According to transition-state theory on r²SCAN+rVV10 (no better than guessing on published processes), the initial uptake of MoOCl4 with no inhibitor on bare Mo(110) versus dried amorphous SiO2, with strained, exposed Si and 1.4 free OH per nm² (precursor gas at 10 Pa) (remark: this method missed its lab check on sticking probabilities; first steps on ideal surfaces, not a film's selectivity; one patch of a glass that a learned potential made; the slab has a lower form; this approach missed its lab check on selectivity; uptake on Mo(110) may be too high; uptake on dried SiO2 may be too high) has a log10 of the uptake rate on Mo(110) over that on dried SiO2 (250 °C) of 0.0, a log10 of the uptake rate on Mo(110) over that on dried SiO2 (400 °C) of 0.0 and a log10 of the uptake rate on Mo(110) over that on dried SiO2 (550 °C) of 0.2.